DFT results

- In2AlGaN4 (Pm): HSE06@PBE calculated smallest valence-to-conduction band gap at the same k-point 1.620 eV